Simulation summary

indium gallium oxide (amorphous, 1 In per 5 Ga), O atom (bonded to 1 In and 2 Ga at 1.80 to 2.46 Å), defect-free quenched configuration #6 by LAK on r2SCAN geometries (remark: such values missed their lab check; a learned potential made the glass) => oxygen-17 quadrupolar coupling C_Q -4.47 MHz
4H-SiC, Rh interstitial (Rh(i)), 4H polytype, charge +1, spin 1, about C3v symmetry, nucleus: Rh with 6 Si at 2.17 to 2.58 Å and 6 C at 2.18 to 2.33 Å, part of the defect and with the most spin by DFT-HSE06 (remark: transition-metal guests' couplings missed their lab check; the ground state is unsure; the orbital term is left out, and may be large) => principal component of the ¹⁰³Rh A tensor smallest in absolute value 47.0 MHz, intermediate-magnitude principal value of the ¹⁰³Rh hyperfine tensor 47.0 MHz, largest-magnitude principal value of the ¹⁰³Rh hyperfine tensor 48.4 MHz, core-polarisation contribution to A_iso(Rh-103) 12.1 MHz
one Ta atom on a free-standing 1H-MoTe2 sheet with an O impurity on one Te site of the upper surface by HSE06+rVV10 on r2SCAN+rVV10 geometries (remark: the same calculation in r2SCAN+rVV10 missed its lab check) => binding energy at the most stable site, relative to the free atom (positive = bound) 7.71 eV, most favourable site energy, adatom on the perfect sheet taken as zero -5.30 eV
gas-phase protolysis Mo(N(CH3)2)4 + (CH3)3CNH2 → Mo((CH3)3CNH)(N(CH3)2)3 + HN(CH3)2 by transition-state theory with Eckart tunneling on ωB97M-V//ωB97X-D3(BJ) (remark: this method missed its lab check on rates; part of the path wasn't followed, so the barrier may be higher) => decadic logarithm of the fraction of reactive collisions in the infinite-pressure limit at 100 °C -17.0, decadic logarithm of the fraction of reactive collisions in the infinite-pressure limit at 200 °C -14.8, decadic logarithm of the fraction of reactive collisions in the infinite-pressure limit at 300 °C -13.3, decadic logarithm of the fraction of reactive collisions in the infinite-pressure limit at 400 °C -12.2
α-cristobalite SiO2(101) with 4.9 single silanols per nm², reaction O-SiH2Me* + H2O → O-SiHMe(OH)* + H2 (co-reactant's ligand exchange; following O-H* + SiH3Me → O-SiH2Me* + H2; the grafted Si is bonded to one O of the surface), 1.63 nm² cell by transition-state theory on r2SCAN+rVV10 (remark: this method missed its lab check on barriers) => log10 of the rate constant (s⁻¹) for reaction from the adsorbed state at 300 °C 0.2, log10 of the rate constant (s⁻¹) for reaction from the adsorbed state at 400 °C 1.6
Au on Si's site near the interface of pseudomorphic Si0.75Ge0.25 on Si(001), d = 2.1 Å from interface 1 into Si0.75Ge0.25, NN: 4 Si by DFT-HSE06 (remark: one site in one model; one charge is only metastable) => Fermi level position above the Si0.75Ge0.25 VBM where the stable charge state changes between -1 and -2 0.94 eV, Ec − E(-1/-2), Si0.75Ge0.25 -0.02 eV, Fermi energy relative to the Si VBM at which charge states -1 and -2 are equally stable 1.20 eV, depth of the (-1/-2) transition level below the Si conduction band edge -0.07 eV
diffusion of the pair of substitutional Al and a vacancy on Ti sites along the Σ5 (001) twist grain boundary in rock-salt TiN by DFT-r2SCAN (remark: not checked against measurements) => migration barrier Em, [310] direction 2.17 eV, migration barrier Em, [-130] direction 2.17 eV, minimum migration barrier over directions, relative to the bulk value -1.64 eV, migration barrier in the easiest direction minus the bulk's, plus the segregation energy -2.82 eV
gas-phase ligand exchange Ni(CH2CHCH2)Cp + Ga(CH3)3 → Ni(CH3)Cp + Ga(CH2CHCH2)(CH3)2 by PBE0-D3(BJ) on a saddle from the learned potential OrbMol-v2 (remark: not checked against measurements; DFT didn't confirm this saddle) => saddle-point electronic energy relative to the reactant asymptote on the singlet PES (step 1 of 2) 36.3 kJ/mol